{"formula": "Pb2SrTe3", "sg": "P-3m1", "case": "(10-10) surface plane, 11.9 Å thick film", "xc": "DFT (PBEsol)", "calculated bandgap [eV]": 0.61}
{"formula": "W3V4Ti2", "sg": "P-3m1", "xc": "HSE06 hybrid DFT", "calculated bandgap [eV]": 0.00}